Within optB88-vdW, AsFe₃P₂Ti₃ (space group P6̄2m, no. 189) is found to have an electronic density of states near the Fermi level (within about 0.4 eV) of 0.755 states/eV per atom. C₄TiVZr₂ (space group R3m, no. 160) was studied in PET-MAD-S 1.6 (machine-learned potential), where its GH equals 166.7 GPa, its Hill-averaged Young's modulus equals 402.5 GPa, its stiffness matrix element C11 equals 450.4 GPa, its stiffness matrix element C12 equals 128.7 GPa, its stiffness matrix element C13 equals 119.5 GPa and its stiffness matrix element C33 equals 426.2 GPa. The (11-20) surface of CdHgZnTe3 (space group P3m1) (6.7 Å film) was studied in PET-OMAD-S (machine-learned potential), where its γ_surf equals 0.2 J/m². Ir at the Pt position in BPt₂ (space group P6₃/mmc, no. 194) (1 in 16) was studied in DFT-r2SCAN, where its lattice constant a equals 2.912 Å, its lattice parameter c equals 10.38 Å, its average distance from the dopant site to its 3 nearest neighbors equals 2.140 Å and its volume change per atom equals -0.658 %. CoSiTi (space group P6̄2m, no. 189) was studied in DFT-r2SCAN (remark: doubtful: the average over energy may be far from the value at the Fermi level itself, and can even change the other way), where its electronic density of states near the Fermi level (within about 0.4 eV) equals 0.632 states/eV per atom. Within vdW-DF3-opt1, CdPb₄S₅(001) (space group Immm, no. 71) (10.3 Å film) (remark: doubtful: it includes the strain energy of another functional's geometry) is found to have a γ_surf of 0.8 J/m². ordered Ag₂Te₀.₅S₂.₅ (space group I4/m, no. 87) was studied in LAK, where its mean atomic volume equals 21 Å^3/atom. Sn at the In position (site 2 of 2) in CrIn₂O₆Sc (space group R3, no. 146) (1 in 8) was studied in DFT-PBEsol (remark: doubtful), where its theoretical largest eigenvalue gap in the neighborhood of the Fermi level equals 0.209 eV. BeP₂Sr₂ (space group Cmc2₁, no. 36) was studied in DFT-r2SCAN, where its electronic density of states near the Fermi level (within about 0.2 eV) equals 0.043 states/eV per atom. Within DFT-r2SCAN, Pt4Ti3PdSi2Ge2 (space group I4mm) is found to have a formation energy of -0.7 eV atom⁻¹. A neutral vacant Se site (site 1 of 2) in Ga₂MnS₂Se₂ (space group P1, no. 1) (35-atom cell) was studied in HISS, where its theoretical largest eigenvalue gap in the neighborhood of the Fermi level equals 3.181 eV, its theoretical energy of the lowest unoccupied state relative to the highest occupied state equals 3.181 eV, its M_tot per cell equals 25 μ_B and its maximum local spin moment equals 4.570 μ_B. Within DFT (LDA), Mo₃S₆Se₂V (space group Pm, no. 6) is found to have an electronic density of states near the Fermi level (within about 0.4 eV) of 0.325 states/eV per atom.